DFT-r2SCAN gives Nb$_2$As (niobium arsenide) (space group Pnma) a field gradient Vzz (As) of 7.21 ×10²¹ V/m², a field gradient's asymmetry (As) of 0.06, a quadrupole coupling size (As) of 54.2 MHz and a highest NQR line (As) of 27.1 MHz. r²SCAN+rVV10 predicts that SnGeTe$_2$ (space group R$\bar{3}$m) has a field gradient Vzz (Te) of 0.00 ×10²¹ V/m². r²SCAN+U gives Y$_2$NpPuO$_8$ (yttrium neptunium plutonium oxide) (space group P$\bar{1}$) a field gradient Vzz (Y) of -1.86 ×10²¹ V/m² and a field gradient's asymmetry (Y) of 0.51. r²SCAN+U predicts that Cu$_2$Ti$_3$V(PO$_4$)$_6$ (space group P1) has a field gradient Vzz (V) of -7.44 ×10²¹ V/m², a field gradient's asymmetry (V) of 0.45, a quadrupole coupling size (V) of 9.36 MHz and a highest NQR line (V) of 1.96 MHz. r²SCAN+rVV10 gives RbKFe$_2$Se$_4$ (rubidium potassium iron selenide) (space group C2) a field gradient Vzz (Rb) of 1.75 ×10²¹ V/m², a field gradient's asymmetry (Rb) of 0.14, a quadrupole coupling size (Rb) of 5.64 MHz, a highest NQR line (Rb) of 2.83 MHz, a field gradient Vzz (K) of 0.59 ×10²¹ V/m² and a field gradient's asymmetry (K) of 0.43. r²SCAN+rVV10 predicts that AuSn2Te (space group R3m) has a field gradient Vzz (Te) of 12.9 ×10²¹ V/m² and a field gradient's asymmetry (Te) of 0.00. DFT-r2SCAN gives Zr$_6$Ti$_{12}$O (zirconium titanium oxide) (space group R$\bar{3}$m) a field gradient Vzz (Zr) of 5.08 ×10²¹ V/m², a field gradient's asymmetry (Zr) of 0.18, a quadrupole coupling size (Zr) of 21.6 MHz, a highest NQR line (Zr) of 6.44 MHz, a field gradient Vzz (O) of -0.06 ×10²¹ V/m² and a field gradient's asymmetry (O) of 0.00. DFT-r2SCAN predicts that Ag$_{14}$AuBi intermetallic (space group Amm2) has a field gradient Vzz (Bi) of 13.6 ×10²¹ V/m², a field gradient's asymmetry (Bi) of 0.37, a quadrupole coupling size (Bi) of 139 MHz and a highest NQR line (Bi) of 22.9 MHz. r²SCAN+U gives La$_2$NiAlO$_6$ (lanthanum nickel aluminum oxide) (space group C2/m) a field gradient Vzz (La) of 6.02 ×10²¹ V/m², a field gradient's asymmetry (La) of 0.99, a quadrupole coupling size (La) of 30.0 MHz, a highest NQR line (La) of 5.75 MHz, a field gradient Vzz (Ni) of -5.61 ×10²¹ V/m² and a field gradient's asymmetry (Ni) of 0.01. DFT-r2SCAN gives In$_3$AlF$_6$ (indium aluminum fluoride) (space group Immm) a field gradient Vzz (Al) of 0.74 ×10²¹ V/m², a field gradient's asymmetry (Al) of 0.64, a quadrupole coupling size (Al) of 2.61 MHz and a highest NQR line (Al) of 0.732 MHz. DFT-r2SCAN predicts that Sr$_2$La$_2$MgRu$_3$O$_{12}$ (space group P1) has a field gradient Vzz (Mg) of 0.08 ×10²¹ V/m², a field gradient's asymmetry (Mg) of 0.11, a quadrupole coupling size (Mg) of 0.366 MHz and a highest NQR line (Mg) of 0.109 MHz. DFT-r2SCAN predicts that Y3MgAu4 (space group R-3m) has a field gradient Vzz (Mg) of 0.35 ×10²¹ V/m², a field gradient's asymmetry (Mg) of 0.00, a quadrupole coupling size (Mg) of 1.67 MHz and a highest NQR line (Mg) of 0.501 MHz. r²SCAN+rVV10 predicts that C12H16ClN (space group P21) has a field gradient Vzz (N) of 3.15 ×10²¹ V/m², a field gradient's asymmetry (N) of 0.78, a quadrupole coupling size (N) of 1.56 MHz, a highest NQR line (N) of 1.47 MHz, a field gradient Vzz (Cl) of -2.73 ×10²¹ V/m² and a field gradient's asymmetry (Cl) of 0.42. DFT-r2SCAN gives Y2MnRu3 (space group R-3m) a field gradient Vzz (Ru) of -3.03 ×10²¹ V/m², a field gradient's asymmetry (Ru) of 0.16, a quadrupole coupling size (Ru) of 33.7 MHz and a highest NQR line (Ru) of 10.1 MHz. DFT-r2SCAN predicts that Zr2Mo (space group Cmcm) has a field gradient Vzz (Mo) of 7.71 ×10²¹ V/m², a field gradient's asymmetry (Mo) of 0.31, a quadrupole coupling size (Mo) of 4.10 MHz and a highest NQR line (Mo) of 1.21 MHz. DFT-r2SCAN predicts that hydroboracite (CaMgB$_6$O$_8$(OH)$_6$·3H$_2$O) has a field gradient Vzz (Ca) of -1.86 ×10²¹ V/m², a field gradient's asymmetry (Ca) of 0.17, a quadrupole coupling size (Ca) of 1.83 MHz, a highest NQR line (Ca) of 0.392 MHz, a field gradient Vzz (Mg) of 2.13 ×10²¹ V/m² and a field gradient's asymmetry (Mg) of 0.46. r²SCAN+rVV10 gives PtTeCl$_2$ (space group P2$_1$/m) a field gradient Vzz (Te) of 62.5 ×10²¹ V/m² and a field gradient's asymmetry (Te) of 0.53. r²SCAN+rVV10 gives C$_5$H$_5$ON$_3$ (space group P$\bar{1}$) a field gradient Vzz (O) of -13.7 ×10²¹ V/m², a field gradient's asymmetry (O) of 0.48, a quadrupole coupling size (O) of 8.47 MHz and a highest NQR line (O) of 2.44 MHz. DFT-r2SCAN gives tetragonal Heusler Rh$_2$FeSb a field gradient Vzz (Rh) of 3.28 ×10²¹ V/m², a field gradient's asymmetry (Rh) of 0.00, a field gradient Vzz (Fe) of 4.33 ×10²¹ V/m², a field gradient's asymmetry (Fe) of 0.00, a field gradient Vzz (Sb) of -2.82 ×10²¹ V/m² and a field gradient's asymmetry (Sb) of 0.00. r²SCAN+rVV10 predicts that Cs$_4$K$_3$BaCl$_8$ (cesium potassium barium chloride) (space group R$\bar{3}$m) has a field gradient Vzz (K) of 0.80 ×10²¹ V/m², a field gradient's asymmetry (K) of 0.46, a quadrupole coupling size (K) of 1.16 MHz, a highest NQR line (K) of 0.603 MHz, a field gradient Vzz (Ba) of 3.85 ×10²¹ V/m² and a field gradient's asymmetry (Ba) of 0.00. r²SCAN+rVV10 predicts that HfInBi2 (space group R-3m) has a field gradient Vzz (Hf) of 6.36 ×10²¹ V/m², a field gradient's asymmetry (Hf) of 0.00, a quadrupole coupling size (Hf) of 519 MHz, a highest NQR line (Hf) of 111 MHz, a field gradient Vzz (In) of 11.2 ×10²¹ V/m² and a field gradient's asymmetry (In) of 0.00. DFT-r2SCAN predicts that AgGa$_5$Al$_6$ intermetallic (space group C2/m) has a field gradient Vzz (Ag) of -2.80 ×10²¹ V/m² and a field gradient's asymmetry (Ag) of 0.07. DFT-r2SCAN predicts that Ni$_2$SnAs (nickel tin arsenide) (space group Pmmn) has a field gradient Vzz (Ni) of -2.78 ×10²¹ V/m², a field gradient's asymmetry (Ni) of 0.09, a quadrupole coupling size (Ni) of 10.9 MHz, a highest NQR line (Ni) of 5.44 MHz, a field gradient Vzz (Sn) of 8.04 ×10²¹ V/m² and a field gradient's asymmetry (Sn) of 0.32. DFT-r2SCAN gives Mg8Ir2Zn (space group C2/m) a field gradient Vzz (Zn) of 4.75 ×10²¹ V/m², a field gradient's asymmetry (Zn) of 0.97, a quadrupole coupling size (Zn) of 14.0 MHz and a highest NQR line (Zn) of 3.72 MHz.